PBEsol on HSE06 geometries predicts that Pt_i in diamond cubic silicon (No. 227) (charge state +1, total spin 1/2, point group close to C2h) (remark: probably depends on the cell's size) has a sum of Pt atomic spin populations of 0.03 electrons and a sum of Si atomic spin populations of 0.97 electrons.